Computed values

We ran r²SCAN on a neutral C vacancy (next to 1 Si and 3 Zr) in ZrSiC$_2$ (space group P3m1) (32-atom supercell, elemental reference states) and found that its E$_{form}$ is 1.5 eV.

We ran DFT-LDA on neutral antisite Ga on the Al sublattice (site 1 of 4) in InGa$_3$Al$_4$N$_8$ (space group Pm) (32-atom supercell, elemental reference states) (remark: doubtful: it includes the strain energy of another functional's geometry) and found that its E$_{form}$ is 1.8 eV.

We ran PET-OMAD-S (machine-learned potential) on neutral antisite Pt on the S sublattice in Pt$_3$S$_2$Se$_4$ (space group C2/m) (27-atom supercell, elemental reference states) and found that its E$_{form}$ is 0.6 eV.

When a neutral As vacancy in Cu2As (space group P4/nmm) (24-atom cell, Cu-rich) is calculated with GGA-PBEsol, the E$_{form}$ is 1.5 eV.

We ran GGA-PBE on neutral interstitial S in TlBiS$_2$ (space group R$\bar{3}$m) (28-atom supercell at +1.5% equibiaxial strain parallel to (0001), pure elements as reservoirs) and found that its E$_{form}$ is 1.0 eV.

We ran vdW-DF2 on a neutral P vacancy in marcasite-type RuP$_2$ (24-atom supercell, Ru-rich conditions) (remark: doubtful: it includes the strain energy of another functional's geometry) and found that its E$_{form}$ is 2.0 eV.

When a neutral O vacancy (next to 1 Ti) in BaTiO3 (space group Amm2) (30-atom cell, from the pure elements) is calculated with revPBE (remark: doubtful: it includes the strain energy of another functional's geometry), the E$_{form}$ is 5.4 eV.

We ran GGA-PBE on a neutral S vacancy (site 6 of 6) in WMoS$_3$Se (space group P3m1) (36-atom supercell, elemental reference states) (remark: doubtful: it includes the strain energy of another functional's geometry) and found that its E$_{form}$ is 3.0 eV.

We ran GGA-PBEsol on a neutral N interstitial in Hf$_2$CSn MAX phase (32-atom supercell, elemental reference states) (remark: doubtful) and found that its E$_{form}$ is 0.0 eV.

We ran PBE+D4 on a neutral Li vacancy (11-fold site) in Li$_3$Bi (space group P6$_3$/mmc) (24-atom supercell, Li-rich conditions) (remark: doubtful: it includes the strain energy of another functional's geometry) and found that its E$_{form}$ is 1.4 eV.

We ran GGA-PBEsol on a neutral Na vacancy in rocksalt NaCl (32-atom supercell, Na-rich conditions) (remark: doubtful: it includes the strain energy of another functional's geometry) and found that its E$_{form}$ is 5.0 eV.

When a neutral S vacancy (site 4 of 4) in InGa3S4 (space group P3m1) (32-atom cell, from the pure elements) is calculated with PBE+rVV10L (remark: doubtful: it includes the strain energy of another functional's geometry), the E$_{form}$ is 1.7 eV.